Calculations on an O atom (bonded to 2 In, 1 Ga and 1 Zn; 2.69 Å from the defect) at an O vacancy (charge 0; the missing O was bonded to 2 In and 2 Zn; nearest metals In at 2.1 Å, In at 2.1 Å, Zn at 2.5 Å, Zn at 2.6 Å and Ga at 3.7 Å) in amorphous InGaZnO4 of low density (5.24 g/cm³) with HSE06 on r²SCAN geometries (remark: such values missed their lab check; a learned potential made the glass; includes a lasting rearrangement of the glass) yield a quadrupole coupling C_Q of ¹⁷O of 3.11 MHz.